Computed values

| crystal | system | method | remark | energy required for desorption of the etch product [eV] |
|---|---|---|---|---|
| fluorinated (0001)-oriented alpha-phase Al2O3, fluorine areal density 15.3×10¹⁴ cm⁻² | reaction Al(C2H5)* + 2 F* → Al vacancy + AlF2(C2H5)(g) at a top Al atom (originally bonded to 3 O and 3 F), 1.37 nm² slab cell | r2SCAN+rVV10 | not checked against measurements | 3.46 |
| amorphous AlF3 | reaction AlBr2* + F* → Al vacancy + AlFBr2(g) at a top Al atom (originally bonded to 5 F), 1.39 nm² slab cell | RPBE//r2SCAN+rVV10 | not checked against measurements; one site of one small amorphous model | 1.90 |
| clean m-HfO2(-111) | reaction Hf(SCH3)4* + 4 H* (on O) → Hf vacancy holding 4 H + Hf(SCH3)4(g) at a top Hf atom (originally bonded to 6 O), 1.31 nm² slab cell | RPBE//r2SCAN+rVV10 | not checked against measurements; a state may be metastable; the last uptake includes an O atom's return to its site | 1.88 |
| β-ZrF4(-111) surface | reaction Zr(acac)* + 3 F* → Zr vacancy + ZrF3(acac)(g) at a top Zr atom (originally bonded to 6 F), 1.80 nm² slab cell | HSE06-D3(BJ)//r2SCAN+rVV10 | not checked against measurements | 2.61 |
| CoCl2(10-14) with one added CoCl2 unit | reaction Co(CO)* + 2 Cl* → CoCl2(CO)(g) at the added Co atom (originally bonded to 4 Cl), 1.49 nm² cell | rev-vdW-DF2//r2SCAN+rVV10 | not checked against measurements; another spin state is close in energy | 1.44 |
| (010) surface of fluorinated β-Ga2O3, 11.6 F atoms/nm² | reaction Ga(N2H4)2* + 3 F* → Ga vacancy + GaF3(N2H4)2(g) at a top Ga atom (originally bonded to 3 F and 2 O), 1.37 nm² slab cell | ωB97M-V//r2SCAN+rVV10 | not checked against measurements; a state may be metastable; the surface is metastable, as it has a lower form | 5.60 |
| HfF4(100) with a single HfF4 unit added | reaction Hf(hfac)2* + 2 F* → HfF2(hfac)2(g) at the added Hf atom (originally bonded to 6 F), 1.52 nm² slab cell | ωB97M-V//r2SCAN+rVV10 | not checked against measurements | 2.92 |